formula, space group, system, method, remark, result
YSc2Al3N6, P-3m1, "neutral Sc-on-Y antisite (ScY), supercell size: 48 atoms, reference: pure elements", SCAN+rVV10, doubtful: it includes the strain energy of another functional's geometry, defect formation energy -1.13 eV
(001)-oriented TiNb2Ru6Al3 surface, Immm, 12.9 Å slab, r2SCAN meta-GGA, -, density of states N(E) averaged over approximately EF ± 0.2 eV 0.390 states/eV per atom